CsMnF4 (P4/n) by r2SCAN+rVV10 -> G 22 GPa, Young's modulus (Y) 56 GPa